We ran SevenNet-l3i5 (machine-learned potential) on the (010) surface of VTaO5 (space group P21/m) (9.3 Å thick layer) and found that its surface energy per unit area is 0.6 J/m².

We ran DFT (PBEsol) on TiAl2GaO6 (space group R3) and found that its V/N is 9 Å³ per atom.

We ran DFT-LDA on the (11-20) surface of ScKO2 (space group R-3m) (4.8 Å thick layer) and found that its surface energy per unit area is 1.5 J/m².

We ran revTPSS on the (100) surface of Cd2SeS (space group Pmn21) (4.3 Å thick layer) and found that its theoretical electronic band gap is 2.2 eV.

When GaAl5 (space group C2/m) is calculated with DFT (PBEsol), the D(E) averaged from about 0.4 eV below to about 0.4 eV above EF is 0.404 states/eV per atom.

We ran DFT-LDA on the (11-20) surface of wurtzite SiGe (space group P63mc) (3.9 Å film, hydrogen-capped) and found that its VBM depth below vacuum is 5.6 eV.

When the (11-20) surface of Pb2K2PSb (space group P3m1) (4.4 Å thick layer) is calculated with DFT-LDA (remark: doubtful: it includes the strain energy of another functional's geometry), the surface energy per unit area is 0.4 J/m².

We ran DFT-LDA on Fe2Ni3 (space group Immm) and found that its D(E) averaged from about 0.2 eV below to about 0.2 eV above EF is 0.889 states/eV per atom, its spin polarization near the Fermi level is -62.02 % and its highest spin moment of any atom is 2.611 Bohr magnetons.

We ran r2SCAN meta-GGA on the (110) surface of delta′-Ti2N (10.2 Å thick layer) and found that its surface energy per unit area is 2.9 J/m².

When Ti2CO (space group R-3m) is calculated with DFT (PBEsol) (remark: without LO-TO splitting), the ω_max(Γ) is 699 1/cm.

When InAl2ScY2N6 (space group C2/m) is calculated with r2SCAN meta-GGA, the theoretical electronic band gap is 1.5 eV.

We ran HSE06 hybrid DFT on an ultrathin sheet of InBi2SbTe6 and found that its theoretical largest energy gap near the Fermi level is 0.769 eV and its theoretical energy gap between occupied and unoccupied states is 0.769 eV.

We ran r2SCAN meta-GGA on AlSc4N5 (space group C2/m) and found that its electron band mass is 0.30 m0.

We ran PBE+D3(BJ) on an ultrathin sheet of YCI (space group C2/m) (layer count 1) and found that its cleavage energy Ecl is 0.3 J/m².

When a (110) slab of BP (about 8 Å thick, with arsenic in place of the outermost phosphorus) is calculated with DFT-LDA, the electron affinity (EA) is 5.1 eV.

When TiZrBa2O6 (space group Fm-3m) is calculated with PBEsol+U, the V/N is 14 Å³ per atom.

We ran r2SCAN meta-GGA on HfNiO3 (space group R-3) and found that its Debye temperature derived from elastic moduli is 446.1 K.

When substitutional Sn on the In site (SnIn) in InHf2C MAX phase (space group P63/mmc) (12.5% Sn-doped, at a (0001) biaxial strain of +1.5% (ordered structure's axes)) is calculated with DFT (PBE), the lattice parameter a is 3.374 angstrom, the lattice constant c is 14.73 angstrom, the average distance from the dopant site to its 12 nearest neighbors is 3.259 angstrom and the ΔV_atom/V_atom is -0.263 %.

We ran DFT (PBE) on the (001) surface of IrO2 (space group P42/mnm) (4.7 Å thick layer) and found that its D(E) averaged from about 0.2 eV below to about 0.2 eV above EF is 1.047 states/eV per atom.

When the (100) surface of Ni5Pd (space group C2/m) (11.3 Å thick layer) is calculated with DFT (PBEsol), the magnetization M is 0.6 μB/atom.

We ran DFT (PBEsol) on SnGe2Si21 (space group Cm) (remark: doubtful: the gap is so narrow that the bands may be inverted) and found that its electron band mass is 0.29 m0.

We ran DFT (PBEsol) on a (001) film of CoFe (about 8 Å thick ({110} on the underlying cubic axes)) and found that its D(E) averaged from about 0.2 eV below to about 0.2 eV above EF is 1.386 states/eV per atom, its spin polarization near the Fermi level is -72.61 % and its highest spin moment of any atom is 2.578 Bohr magnetons.

We ran DFT (PBE) on a neutral Ti vacancy in C54 TiSi2 (space group Fddd) (36-atom cell, Ti-rich) (remark: doubtful: it includes the strain energy of another functional's geometry) and found that its E_f is 3.8 eV.

When the (110) surface of TiNbCu2 (space group P4mm) (8.8 Å film) is calculated with r2SCAN meta-GGA, the surface energy per unit area is 2.1 J/m².